β-Si3N4(0001) with 6.0 NH2 and 6.0 NH per nm², after replacing 2.0 NH2 per nm² by Cl, 1.50 nm² cell by r2SCAN+rVV10 → valence band maximum of the slab's upper half relative to vacuum -5.15 eV, conduction band minimum of the slab's upper half relative to vacuum -0.63 eV
HCl-covered MgO(100) (8.5 HCl/nm², initially bare), 1.41 nm² surface cell by r2SCAN+rVV10 (remark: a rebuilt layer, which a real surface needn't reach) → valence band maximum of the slab's upper half relative to vacuum -7.62 eV, conduction band minimum of the slab's upper half relative to vacuum -2.48 eV
initially bare amorphous InGaZnO4, after replacing 0.9 O per nm² by 2 Br each, 1.16 nm² cell by r2SCAN+rVV10 (remark: one patch of a glass that a learned potential made) → valence band maximum of the slab's upper half relative to vacuum -7.23 eV, conduction band minimum of the slab's upper half relative to vacuum -5.37 eV
a rearranged form of bare β-Ga2O3(010), after replacing 2.9 O per nm² by S, 1.37 nm² cell by HSE06//r2SCAN+rVV10 → valence band maximum of the slab's upper half relative to vacuum -7.41 eV, conduction band minimum of the slab's upper half relative to vacuum -4.16 eV
fluorinated rutile SnO₂ (110) facet (initially 4.7 bridging and 4.7 terminal F/nm²) at a surface uptake of 0.8 HF/nm², 1.29 nm² surface cell by r2SCAN+rVV10 (remark: sensitive to the slab's thickness) → valence band maximum of the slab's upper half relative to vacuum -9.95 eV, conduction band minimum of the slab's upper half relative to vacuum -7.78 eV
initially bare monoclinic HfO₂ (1̄11) surface at a HBr coverage of 10.7 nm⁻², 1.31 nm² surface cell by HSE06//r2SCAN+rVV10 (remark: a rebuilt layer, which a real surface needn't reach) → valence band maximum of the slab's upper half relative to vacuum -7.91 eV, conduction band minimum of the slab's upper half relative to vacuum -3.42 eV
hydroxylated anatase TiO₂(001) with 4.7 × 10¹⁴ terminal OH cm⁻² and 1.6 × 10¹⁴ adsorbed HF cm⁻², 1.28 nm² surface cell by r2SCAN+rVV10 (remark: a rebuilt layer, which a real surface needn't reach) → valence band maximum of the slab's upper half relative to vacuum -7.62 eV, conduction band minimum of the slab's upper half relative to vacuum -4.81 eV
InP (110) surface, bare before adsorption, with 8.2 × 10¹⁴ F atoms/cm² adsorbed, 1.47 nm² surface cell by r2SCAN+rVV10 (remark: a rebuilt layer, which a real surface needn't reach; this method missed its lab check on level shifts) → valence band maximum of the slab's upper half relative to vacuum -6.58 eV, conduction band minimum of the slab's upper half relative to vacuum -5.01 eV
reconstructed fluorinated monoclinic ZrO₂(1̄11) surface bearing F, after replacement of 1.5 O atoms per nm² with 2 F each, 1.33 nm² surface cell by r2SCAN+rVV10 (remark: a rebuilt layer, which a real surface needn't reach) → valence band maximum of the slab's upper half relative to vacuum -8.96 eV, conduction band minimum of the slab's upper half relative to vacuum -4.14 eV
H-terminated Si(100)-(2×1), one H per dimer atom, after substituting F for 1.7 H per nm², 1.18 nm² surface cell by r2SCAN+rVV10 (remark: this method missed its lab check on level shifts) → valence band maximum of the slab's upper half relative to vacuum -5.58 eV, conduction band minimum of the slab's upper half relative to vacuum -4.19 eV
HCl/Y₂O₃(111) (bixbyite phase, coverage 9.3 nm⁻², clean starting surface), 1.94 nm² surface cell by HSE06//r2SCAN+rVV10 (remark: a rebuilt layer, which a real surface needn't reach) → valence band maximum of the slab's upper half relative to vacuum -8.37 eV, conduction band minimum of the slab's upper half relative to vacuum -2.83 eV
HBr/α-Al₂O₃(0001) adsorption system (7.3 molecules nm⁻², initially clean surface), 1.37 nm² surface cell by r2SCAN+rVV10 (remark: a rebuilt layer, which a real surface needn't reach) → valence band maximum of the slab's upper half relative to vacuum -7.59 eV, conduction band minimum of the slab's upper half relative to vacuum -2.71 eV
HF-covered GaAs(110) (2.2 HF/nm², initially bare), 1.35 nm² surface cell by r2SCAN+rVV10 (remark: this method missed its lab check on level shifts) → valence band maximum of the slab's upper half relative to vacuum -5.76 eV, conduction band minimum of the slab's upper half relative to vacuum -4.35 eV
GaN (0001) face bearing H₂O on one in four first-layer Ga atoms and OH on all the others, once F has displaced 8.6 OH/nm², 1.05 nm² surface cell by HSE06//r2SCAN+rVV10 (remark: the polar slab has an unscreened field; the starting surface has a lower form) → valence band maximum of the slab's upper half relative to vacuum -8.92 eV, conduction band minimum of the slab's upper half relative to vacuum -4.69 eV
AlN(10-10), with one OH on each top Al and one H on each top N, after adsorbing 2.2 HCl per nm², 0.93 nm² surface cell by HSE06//r2SCAN+rVV10 (remark: a rebuilt layer, which a real surface needn't reach; the starting surface has a lower form) → valence band maximum of the slab's upper half relative to vacuum -8.47 eV, conduction band minimum of the slab's upper half relative to vacuum -2.63 eV
F-containing a-SiO₂ with 4.1 HF/nm² adsorbed (rearranged structure), 1.45 nm² surface cell by r2SCAN+rVV10 (remark: a rebuilt layer, which a real surface needn't reach; one patch of a glass that a learned potential made) → valence band maximum of the slab's upper half relative to vacuum -8.84 eV, conduction band minimum of the slab's upper half relative to vacuum -2.15 eV
Si0.5Ge0.5(100), with OH on each dimer's Si and H on its Ge, on alternate sides of the row, after replacing 2.4 OH per nm² by Cl, 1.23 nm² surface cell by r2SCAN+rVV10 (remark: one random arrangement of the alloy; this method missed its lab check on level shifts) → valence band maximum of the slab's upper half relative to vacuum -5.39 eV, conduction band minimum of the slab's upper half relative to vacuum -4.02 eV
HBr-adsorbed Ge(100) (θ = 1.6 HBr/nm², clean starting surface: p(2×2), buckled dimers), 1.28 nm² surface cell by r2SCAN+rVV10 (remark: this method missed its lab check on level shifts) → valence band maximum of the slab's upper half relative to vacuum -5.45 eV, conduction band minimum of the slab's upper half relative to vacuum -4.72 eV